Simulation summary

With r2SCAN+U, we obtain for MoInO4 (#65) (remark: without scattering by spins) a κ_ph,a (300 K, r2SCAN+U BTE) of 14.26 W/m·K, a lattice contribution to the thermal conductivity along b at 300 K (Peierls–Boltzmann equation, r2SCAN with a Hubbard U correction) of 9.74 W/m·K, a c-axis lattice thermal conductivity at 300 K from the Boltzmann transport equation with r2SCAN+U of 27.94 W/m·K, a largest eigenvalue of κ_lat (r2SCAN+U, phonon BTE, T = 300 K) of 27.94 W/m·K and an orientation-averaged κ_ph at 300 K with all elements monoisotopic (Boltzmann transport, r2SCAN with a Hubbard U correction) of 17.49 W/m·K.
With r2SCAN, we obtain for Ag2SiSe3 (#36) a shear modulus G of 13 GPa and a Young modulus of 36 GPa.
With r2SCAN, we obtain for Ga3InO6(40-1) surface (#8) a surface energy σ of 1.00 J/m².
Calculations on CuMnBr4 (I-4) with r2SCAN yield a largest atomic magnetic moment of 4.29 Bohr magnetons, a magnetization of 0.25 T and an energy by which FM order is favored over the best competing order of 28 meV per magnetic atom.
With r2SCAN+rVV10, we obtain for PdTl2F6 (#225) a ρ of 7.01 g/cc, an energy relative to competing phases of 50 meV per atom and a cohesive energy E_c of 3.42 eV per atom.
With r2SCAN, we obtain for Zr2CuSb3 (P-4m2) a formation energy of -0.39 eV per atom.
Calculations on InYTe2 (#166) with r2SCAN+rVV10 yield a net spin moment of 0.00 μB per atom.
Calculations on Co3Tb2Ge5 (#72) with r2SCAN yield a width of the hyperbolic energy window of 0.00 eV, a CIELAB chroma C*_ab of 2, a CIELAB L* of 73, an a* of -1, a b* component in CIE L*a*b* color space of -1 and a lowest plasma energy E_p over electric-field directions of 2.54 eV.
Calculations on Sn2Sb2Te5 (#164) with r2SCAN+rVV10 yield a B_0 of 36 GPa.
With r2SCAN, we obtain for ZnTi3O (#127) a theoretical electronic band gap of 0.00 eV.
Calculations on TaTi4C4(310) surface (#87) with r2SCAN yield a work function φ of 4.06 eV.
With r2SCANh, we obtain for SnIn2O5 (#63) (remark: without LO-TO splitting) a top zone-centre optical mode of 775 cm⁻¹.
Calculations on PbCoGe (#216) (wavelength: 555, thickness: 200) with PBEsol, from the optical spectrum yield a free-carrier plasma energy of 5.27 eV.
With AMSET without the carriers' screening of phonons (r2SCAN's bands fitted to HSE06's, with spin-orbit coupling), we obtain for Cd4HgSe5 (#160) a Fröhlich scattering fraction for holes in the impurity-free crystal at 600 K of 91 %, an AMSET p-type PF_best/PF_worst at 600 K and the optimal doping for the best axis of 2.2, a (S²σ)_max for hole doping along the highest-PF axis (AMSET, T = 600 K) of 5.5 μW/(cm K²), an AMSET-predicted p-type electrical conductivity at a carrier density of 10¹⁹ cm⁻³ and T = 600 K of 13 S/cm and an AMSET carrier mobility at a p-type doping level of 10¹⁹ cm⁻³ and T = 600 K of 8 cm² V⁻¹ s⁻¹.
With r2SCAN, we obtain for Ta3Te2 (#139) a transport spin polarization (negative if minority spins dominate) of 0.00 %, a minimum plasma energy ħω_p over all directions of 1.47 eV, a ħω_p (largest principal component) of 5.03 eV, a resistivity–MFP product of 17.4 10⁻¹⁶ Ω m², a resistivity times electron mean free path along the axis where the product is smallest of 12.3 10⁻¹⁶ Ω m² and a ρ_0λ along the worst transport axis of 99.3 10⁻¹⁶ Ω m².
Calculations on ScMoO4 (Pbcn) with r2SCAN+U with independent particles and r2SCAN+U's gap, at long wavelengths yield an independent-particle birefringence Δn in the long-wavelength limit of 0.160 and a static refractive index in the independent-particle approximation of 2.60.
With r2SCANh, we obtain for PaYTe4 (#166) a theoretical electronic band gap of 1.14 eV.
Calculations on zirconia(001) surface (#12) with r2SCAN yield a surface energy σ of 0.78 J/m². In the lab, ZrO2 (phase not stated) shows a mean surface energy of 0.6 J/m².
Calculations on CuHf2Ge4(170) surface (#63) with LDA yield a surface energy σ of 1.72 J/m².
With HSE06, we obtain for chalcopyrite SnMgP2 a theoretical min. direct gap of 2.10 eV and a theoretical fundamental gap including spin–orbit effects of 2.09 eV.
With r2SCAN, we obtain for SrCaMg (P4/nmm) a minimum over directions of the phonon-limited resistivity ρ at 300 K (r2SCAN, with SOC correction if any) of 17.74 μΩ-cm and a weight resistivity due to phonon scattering (T = 300 K) of 38.4 μΩ cm g/cm³.
With r2SCAN, we obtain for Be2ZnTe3 (#44) an average volume per atom of 24.5 Å³ per atom.
With r2SCAN with the gap of HSE06, with independent particles, we obtain for Gd2O2Te (I4/mmm) a film k at 248 nm of 1.36 and a refractive index n of the film at 248 nm of 2.88.
With r2SCAN+rVV10, we obtain for Bi4Se3S3 (Pmc21) a shear modulus G of 17 GPa and a Young modulus of 44 GPa.